* CrAs (F-43m): DFT (r2SCAN) net magnetic moment μ 1.50 Bohr magnetons per atom; vs measured: CrAs (zincblende, F-43m): saturation moment per atom = 1.5 μB (film, 300 K, epitaxial on GaAs(001), field in plane, SQUID magnetometry)
* LuYO4 (P3m1): r2SCAN+rVV10 net magnetic moment μ 0.00 Bohr magnetons per atom
* Sr2LiGe2 (P4/mbm): DFT (r2SCAN) (remark: the magnetic order is undecided) net magnetic moment μ 0.05 Bohr magnetons per atom
* Ti2LiN3 (Immm): DFT (r2SCAN) net magnetic moment μ 0.00 Bohr magnetons per atom
* NiMgSc (P-62m): DFT (r2SCAN) net magnetic moment μ 0.00 Bohr magnetons per atom
* HgEu3O (Pm-3m): r2SCAN+rVV10 net magnetic moment μ 4.49 Bohr magnetons per atom
* BaZn(BO3)F (P-6): hybrid DFT (HSE06) net magnetic moment μ 0.00 Bohr magnetons per atom
* Cr2ThSi2C (P4/mmm): DFT (r2SCAN) (remark: the magnetic order is undecided) net magnetic moment μ 0.00 Bohr magnetons per atom
* Ca7Sn16NbO32 (Cm): DFT (r2SCAN) (remark: the magnetic order is undecided) net magnetic moment μ 0.05 Bohr magnetons per atom
* OsSe2 (osmium diselenide) (Pnnm): DFT (r2SCAN) net magnetic moment μ 0.00 Bohr magnetons per atom
* ScTeO3F (P21/m): DFT (r2SCAN) net magnetic moment μ 0.00 Bohr magnetons per atom
* Cd2P2Se6 (cadmium phosphorus triselenide) (R-3): vdW-DF-cx net magnetic moment μ 0.00 Bohr magnetons per atom